Simulation summary

Within an optimally tuned hybrid (PBE-based, with a spin-orbit correction), orthorhombic BeCdS2 (Pna2_1, No. 33) is found to have a calculated excess of the least direct gap over the band gap, by the optimally tuned hybrid of 0.00 eV.
Within an optimally tuned hybrid (PBE-based, with a spin-orbit correction), Ag2HgGeSeS3 (Pc) is found to have a calculated excess of the least direct gap over the band gap, by the optimally tuned hybrid of 0.00 eV.
BaYCuS3 (Cmcm) was studied in an optimally tuned hybrid (PBE-based, with a spin-orbit correction), where its calculated excess of the least direct gap over the band gap, by the optimally tuned hybrid equals 0.27 eV.
β-Ge3N4 (P6_3/m, No. 176) was studied in an optimally tuned hybrid (PBE-based, with a spin-orbit correction), where its calculated excess of the least direct gap over the band gap, by the optimally tuned hybrid equals 0.00 eV.
delafossite AlCuO2 (R-3m, No. 166) was studied in an optimally tuned hybrid (PBE-based, with a spin-orbit correction), where its calculated excess of the least direct gap over the band gap, by the optimally tuned hybrid equals 0.46 eV.
Within an optimally tuned hybrid (PBE-based, with a spin-orbit correction), Cu2WTe4 (I-42m) is found to have a calculated excess of the least direct gap over the band gap, by the optimally tuned hybrid of 0.25 eV.
Within an optimally tuned hybrid (PBE-based, with a spin-orbit correction), monoclinic Na2O3Te (P2_1/c, No. 14) is found to have a calculated excess of the least direct gap over the band gap, by the optimally tuned hybrid of 0.05 eV.
Within an optimally tuned hybrid (PBE-based, with a spin-orbit correction), cubic HgIn2O4 (Fd-3m, No. 227) is found to have a calculated excess of the least direct gap over the band gap, by the optimally tuned hybrid of 0.08 eV.
orthorhombic BO6Sc3 (Cmc2_1, No. 36) was studied in an optimally tuned hybrid (PBE-based), where its calculated excess of the least direct gap over the band gap, by the optimally tuned hybrid equals 0.02 eV, its tuned share of exact exchange at short range equals 29.5 % and its spread of the Wannier function that it's tuned on equals 1.05 Å².
struvite-type TlMgPO4·6H2O was studied in an optimally tuned hybrid (PBE-based, with a spin-orbit correction), where its calculated excess of the least direct gap over the band gap, by the optimally tuned hybrid equals 0.11 eV.
wurtzite AlN (P6_3mc, No. 186) was studied in an optimally tuned hybrid (PBE-based), where its calculated excess of the least direct gap over the band gap, by the optimally tuned hybrid equals 0.00 eV, its tuned share of exact exchange at short range equals 30.0 % and its spread of the Wannier function that it's tuned on equals 1.29 Å².
Within an optimally tuned hybrid (PBE-based, with a spin-orbit correction), hexagonal GaO3Sc (P6_3cm, No. 185) is found to have a calculated excess of the least direct gap over the band gap, by the optimally tuned hybrid of 0.12 eV.
orthorhombic Ag2O4S was studied in an optimally tuned hybrid (PBE-based, with a spin-orbit correction), where its calculated excess of the least direct gap over the band gap, by the optimally tuned hybrid equals 0.29 eV.
Within an optimally tuned hybrid (PBE-based, with a spin-orbit correction), orthorhombic Bi2O5Ti (Cmc2_1, No. 36) is found to have a calculated excess of the least direct gap over the band gap, by the optimally tuned hybrid of 0.02 eV.
Within an optimally tuned hybrid (PBE-based, with a spin-orbit correction), monoclinic Be2MgTe3 (Cc, No. 9) is found to have a calculated excess of the least direct gap over the band gap, by the optimally tuned hybrid of 0.61 eV.
rhombohedral Al3O7P (R3m, No. 160) was studied in an optimally tuned hybrid (PBE-based), where its calculated excess of the least direct gap over the band gap, by the optimally tuned hybrid equals 0.07 eV, its tuned share of exact exchange at short range equals 36.6 % and its spread of the Wannier function that it's tuned on equals 0.99 Å².
Within an optimally tuned hybrid (PBE-based, with a spin-orbit correction), MgZn2N2 (P-3m1) is found to have a calculated excess of the least direct gap over the band gap, by the optimally tuned hybrid of 0.00 eV.
α-SnSe (Pnma) was studied in an optimally tuned hybrid (PBE-based, with a spin-orbit correction), where its calculated excess of the least direct gap over the band gap, by the optimally tuned hybrid equals 0.32 eV.
Within an optimally tuned hybrid (PBE-based, with a spin-orbit correction), orthorhombic ClNZn2 (Pna2_1, No. 33) is found to have a calculated excess of the least direct gap over the band gap, by the optimally tuned hybrid of 0.01 eV.
orthorhombic HfO4Sn (Cmmm, No. 65) was studied in an optimally tuned hybrid (PBE-based, with a spin-orbit correction), where its calculated excess of the least direct gap over the band gap, by the optimally tuned hybrid equals 0.00 eV.
Al2MgO4 spinel (Fd-3m, No. 227) was studied in an optimally tuned hybrid (PBE-based), where its calculated excess of the least direct gap over the band gap, by the optimally tuned hybrid equals 0.01 eV, its tuned share of exact exchange at short range equals 36.1 % and its spread of the Wannier function that it's tuned on equals 0.85 Å².
Within an optimally tuned hybrid (PBE-based, with a spin-orbit correction), orthorhombic Be2MgSe3 (Cmc2_1, No. 36) is found to have a calculated excess of the least direct gap over the band gap, by the optimally tuned hybrid of 0.10 eV.
Within an optimally tuned hybrid (PBE-based, with a spin-orbit correction), tetragonal O4Sb2Zn (P4_2/mbc, No. 135) is found to have a calculated excess of the least direct gap over the band gap, by the optimally tuned hybrid of 0.03 eV.
monoclinic O7Sc2Ti2 (C2/m, No. 12) was studied in an optimally tuned hybrid (PBE-based), where its calculated excess of the least direct gap over the band gap, by the optimally tuned hybrid equals 0.14 eV, its tuned share of exact exchange at short range equals 24.8 % and its spread of the Wannier function that it's tuned on equals 1.07 Å².